Calculated properties

optB88-vdW run on HfSSe [P3m1, no. 156], 8 GPa finished: atomic volume = 20.6 Å³ per atom
DFT-HSE06 run on half-Heusler PdTiGe finished: theoretical Eg^dir = 2.043 eV, hole conductivity effective mass (directional harmonic mean) = 0.708 m₀, GH = 56.71 GPa, Young's modulus (Voigt–Reuss–Hill average) = 151.3 GPa, elastic constant C11 = 195.0 GPa, elastic constant C12 = 130.5 GPa
DFT-r2SCAN run on SnTi2Sr3O9 [P-3m1, no. 164], -2.4% [11-20] uniaxial strain finished: a-axis lattice constant = 5.588 angstrom, unit cell dimension c = 6.907 angstrom, mass density = 5.610 g cm⁻³, mean nearest-neighbour distance = 2.102 angstrom, shortest O nearest-neighbour distance = 1.924 angstrom, maximum first-shell bond length around oxygen = 2.038 angstrom
r2SCAN+rVV10 run on YMnIr2Al [I-4m2] (remark: not the ground state) finished: near-Fermi-level density of states (DOS, window half-width ≈ 0.2 eV) = 0.518 states/eV per atom, degree of spin polarisation around EF = -11.02 %, maximum local spin moment = 3.668 μB
DFT (LDA) run on TaCuGe [P4/nmm] finished: near-Fermi-level density of states (DOS, window half-width ≈ 0.2 eV) = 0.213 states/eV per atom
DFT-r2SCAN run on MgAl2O4 spinel [Fd-3m] finished: theoretical band gap Eg = 6.23 eV
DFT-r2SCAN run on NaBC [P6_3/mmc, no. 194], +3% biaxial strain parallel to (0001) finished: static dielectric constant = 11.4
DFT-HSE06 run on InCaF6 [Fm-3m, no. 225] finished: ΔHf = -2.56 eV per atom
MACE-MPA-0 (machine-learned potential) run on orthorhombic Cu3Ge, -1% [001] uniaxial strain (remark: without LO-TO splitting) finished: ω_max(Γ) = 209 cm⁻¹
DD-RSH-CAM run on ordered Sr0.5Ca0.5O2 [C2, no. 5] finished: theoretical Eg^dir = 8.172 eV
SCAN run on GaCuZr4 [I422, no. 97] finished: near-Fermi-level density of states (DOS, window half-width ≈ 0.2 eV) = 0.988 states/eV per atom
DFT-PBEsol run on GaV [Cmcm, no. 63], +0.75% biaxial strain parallel to (001) finished: near-Fermi-level density of states (DOS, window half-width ≈ 0.2 eV) = 0.598 states/eV per atom, average Fermi velocity = 2.662 10⁵ m/s, strain energy = 1.200 meV/atom, average in-plane stress (σxx + σyy)/2 (tensile > 0) = 1.658 GPa
AM05 run on SrRhGa [P4/nmm], -0.75% biaxial strain in the (001) plane finished: near-Fermi-level density of states (DOS, window half-width ≈ 0.2 eV) = 0.334 states/eV per atom, strain energy = 1.078 meV/atom, average in-plane stress (σxx + σyy)/2 (tensile > 0) = -0.890 GPa
DFT-PBEsol run on Y2ZnAl6 [C2/m] (remark: doubtful: it relaxed to a cell whose proportions differ from the given one's by over 8%) finished: atomic volume = 18.8 Å³ per atom
DFT-r2SCAN run on AlScCu2O4 [R-3m, no. 166], m/n superlattice, m = 1, n = 1 finished: mass density = 4.805 g cm⁻³, mean nearest-neighbour distance = 1.888 angstrom, a-axis lattice constant = 3.031 angstrom, unit cell dimension c = 34.27 angstrom, average distance d_avg from Al to the 6 nearest atoms = 1.974 angstrom, average distance d_avg from Sc to the 6 nearest atoms = 2.069 angstrom
DFT-PBEsol run on ZnNaSeH [R-3m, no. 166], -1.5% biaxial strain parallel to (11-20) (remark: without LO-TO splitting) finished: ω_max(Γ) = 1658 cm⁻¹